DFT results

transition-state theory on RPBE//r2SCAN+rVV10 run on fluorine-terminated silicon (110) with one Si-F bond per top-layer atom, etch step (*Si)(*SiF)SiF2 + HF(g) → (*Si)SiF3 + *SiHF (HF breaking the Si-Si chain bond; once the site has reacted with 1 F2), supercell cross-section 1.25 nm² (remark: r2SCAN+rVV10 missed its lab check on barriers) finished: log10 of the rate of crossing the barrier in s⁻¹ (from the gas at 1 Torr, per free site, 25 °C) = -24.7, log10 of the rate of crossing the barrier in s⁻¹ (from the gas at 1 Torr, per free site, 250 °C) = -13.0, log10 of the rate of crossing the barrier in s⁻¹ (from the gas at 1 Torr, per free site, 600 °C) = -6.7